W2Mo2S7Se (space group Cm), +1.2% biaxial strain in the (100) plane by PBE+D3(BJ) -> volume 18.0 Å3/atom
Nb4VSe8 (space group P63/mmc) by r2SCAN -> volume 20.8 Å3/atom
Sc3Al2InN6 (space group C2/m), -1.5% biaxial strain in the (001) plane by PBEsol -> volume 10.3 Å3/atom
Cr4Sn2CN (space group P-3m1) by PET-OMat-S (machine-learned potential) -> volume 13.0 Å3/atom